Crystal & Symmetry & Method & Remark & ΔH$_{f}$ [eV atom⁻¹] \\
\hline
rhombohedral I1 In1 Li1 P1 & R3m, no. 160 & DFT-LDA & doubtful: it includes the strain energy of another functional's geometry & -0.7 \\